r²SCAN run on LiMgIn (space group P3m1), (10-12) surface (remark: perhaps lowered by a distortion) finished: surface energy = 0.60 J m-2